| compound | symmetry | theory | calculated Eg [eV] |
|---|---|---|---|
| CaCo3As8O16 | P2/m | r2SCAN+U | 2.7 |
| Lu7MgAl7SiO24 | P1 | G0W0 with spin-orbit coupling | 8.6 |
| CdZnMn2Te4 (cadmium zinc manganese telluride) | P-42m | r2SCAN+rVV10 | 1.9 |
| ordered In1.5Al0.5O3 | Cm | r²SCAN | 2.1 |